## Pt in Fm-3m, cleavage through a sheet of interstitial H in the (111) plane, 3.72 H per nm² or 1 per 4 primitive cells of the plane, neutral cell, cut between atomic planes 2.27 Å apart
RPBE on rescaled r2SCAN geometries results
change in the relaxed work of separation per H atom (its segregation energy from the crystal to the new surface, negative if it embrittles): -1.03 eV
relative change in the relaxed work of separation (from the pure crystal's): -23.2 %

## Ge in Fd-3m, cleavage through a sheet of interstitial H in the (111) plane, 14.31 H per nm² or 2 per primitive cell of the plane, neutral cell, cut between atomic planes 2.46 Å apart
PBEsol on rescaled r2SCAN geometries results
remark: not checked against measurements; the guests by themselves already part the crystal
change in the relaxed work of separation per H atom (its segregation energy from the crystal to the new surface, negative if it embrittles): -1.04 eV
relative change in the relaxed work of separation (from the pure crystal's): -98.8 %
relaxed work of separation (both faces together): 0.029 J/m²

## cubic elemental silicon (Si) in Fd-3m, (111) cleavage through a layer of interstitial H, 15.61 H per nm² or 2 per primitive cell of the plane, neutral cell, cut between atomic planes 2.36 Å apart
PBEsol on rescaled r2SCAN geometries results
remark: not checked against measurements; the guests by themselves already part the crystal
change in the relaxed work of separation per H atom (its segregation energy from the crystal to the new surface, negative if it embrittles): -1.30 eV
relative change in the relaxed work of separation (from the pure crystal's): -99.6 %
relaxed work of separation (both faces together): 0.013 J/m²

## hexagonal cobalt metal (Co) in P63/mmc, (0001) cleavage through a layer of interstitial H, 19.12 H per nm² or 1 per primitive cell of the plane, neutral cell, cut between atomic planes 1.98 Å apart
r2SCAN on rescaled PBEsol geometries results
change in the relaxed work of separation per H atom (its segregation energy from the crystal to the new surface, negative if it embrittles): -0.56 eV
relative change in the relaxed work of separation (from the pure crystal's): -38.5 %

## cubic copper (Cu) in Fm-3m, (111) cleavage through a layer of interstitial H, 18.09 H per nm² or 1 per primitive cell of the plane, neutral cell, cut between atomic planes 2.06 Å apart
DFT-r2SCAN results
change in the relaxed work of separation per H atom (its segregation energy from the crystal to the new surface, negative if it embrittles): -0.64 eV
relative change in the relaxed work of separation (from the pure crystal's): -58.6 %